First-principles data

Calculations on CsTlTiBr₆ (#156) with PBEsol yield a cell volume per atom of 32.0 Å³/atom. With PBEsol, we obtain for GaAlPSb (#160) (+1% (0001) biaxial strain) a theoretical minimum direct band gap of 0.207 eV. Calculations on InAuAl₂P₄ (#25) with PET-OMAD-S (machine-learned potential) yield an arithmetic mean of the Voigt and Reuss shear moduli of 15.31 GPa and a Hill-averaged Young's modulus of 43.22 GPa. With AM05, we obtain for TaMo₃ (#223) a cell volume per atom of 16.1 Å³/atom. Calculations on TaNb₂P₃ (#43) (+1.5% (001) biaxial strain) with PBEsol yield a strain energy E_s of 8.020 meV atom⁻¹ and an average in-plane stress (tensile positive) of 5.786 GPa. With BLYP, we obtain for InGaAl2S6 (R3) a theoretical minimum direct band gap of 1.333 eV. Calculations on BaSr2Zr3O9 (P4/mmm) with r2SCAN+rVV10 yield a theoretical electronic band gap of 3.82 eV. With PBEsol, we obtain for GeSi3O8 (Cmmm) (-0.8% biaxial strain in the (001) plane) a cell volume per atom of 8.1 Å³/atom. With LDA, we obtain for NbW₃S₆Se₂ (#156) a cell volume per atom of 17.9 Å³/atom. Calculations on CSi₂ (#164) with PET-OMAD-S (machine-learned potential) yield a cell volume per atom of 12.8 Å³/atom. Calculations on ZrSiGeC (#160) with PET-OMAD-S (machine-learned potential) yield an arithmetic mean of the Voigt and Reuss shear moduli of 20.34 GPa, a Hill-averaged Young's modulus of 57.49 GPa, a stiffness matrix element C11 of 153.2 GPa, a stiffness matrix element C12 of 96.62 GPa, a stiffness matrix element C13 of 82.01 GPa and a stiffness matrix element C33 of 162.4 GPa. With MACE-MPA-0+D3(BJ) (machine-learned potential), we obtain for GaAlSe₃ (#12) a bulk modulus K of 62 GPa.